First-principles data

According to HSE06, N substituting for C (next to 3 Nb and 3 Zr) in ZrNb3Al2C2 (P3m1) (1 in 8) has an electronic DOS in a window of about ±0.4 eV centered on the Fermi energy of 0.299 states/eV per atom. According to HISS, a Zr-on-Ca substitution (site 2 of 3) in ordered Sr<sub>0.5</sub>Ca<sub>2.5</sub>Mg<sub>2</sub> (P4/mmm) (on 1 of 20 sublattice sites) has an electronic DOS in a window of about ±0.4 eV centered on the Fermi energy of 0.735 states/eV per atom. At the HSE06 level, a neutral Ca vacancy in Sr3Ca2Al5Sn (P-6m2) (33-atom cell) shows an electronic DOS in a window of about ±0.4 eV centered on the Fermi energy of 0.385 states/eV per atom. According to LDA, intermetallic FePtPdCu (I-4m2) has an electronic DOS in a window of about ±0.4 eV centered on the Fermi energy of 0.709 states/eV per atom, a spin polarization near the Fermi level of -52.18 % and a highest spin magnetic moment among all atomic sites of 3.072 Bohr magnetons. At the MS-B86bl level, P substituting for C in Cr2C (R-3m) (8.33% P) shows an electronic DOS in a window of about ±0.4 eV centered on the Fermi energy of 0.852 states/eV per atom. At the GGA-PBEsol level, a Fe-on-Cr substitution in barium chromate(V) (Ba<sub>3</sub>Cr<sub>2</sub>O<sub>8</sub>) (R-3m) (on 1 of 4 sublattice sites) shows an electronic DOS in a window of about ±0.4 eV centered on the Fermi energy of 0.378 states/eV per atom, a spin polarization near the Fermi level of 87.61 %, a net spin magnetic moment per cell of 6 Bohr magnetons and a highest spin magnetic moment among all atomic sites of 2.572 Bohr magnetons. At the HSE06 level, C<sub>4</sub>MoSi<sub>2</sub>Ti<sub>5</sub> (P3m1) shows an electronic DOS in a window of about ±0.4 eV centered on the Fermi energy of 0.239 states/eV per atom. At the r²SCAN level, a neutral vacancy on the Mg sublattice in intermetallic MgPtPdAg (Pmmm) (simulation box of 32 atoms) shows an electronic DOS in a window of about ±0.4 eV centered on the Fermi energy of 0.433 states/eV per atom.